DFT results

- W3MoSe2Te6 in P3m1, trigonal, uniaxially strained by -1.2% along [1-100]: HSE06 calculated smallest valence-to-conduction band gap at the same k-point 0.651 eV
- Ti3CuB4 in Pmmm, orthorhombic: PET-OMAD-S (machine-learned potential) E_form -0.86 eV atom⁻¹
- Hg4TeSe3 in P-43m, cubic: HSE06 formation energy referenced to the F-43m phases of HgTe and HgSe 9.127 meV atom⁻¹
- TiNb5Al2C4 in P3m1, trigonal: HSE06 (remark: doubtful: it includes the strain energy of another functional's geometry) E_form -0.75 eV atom⁻¹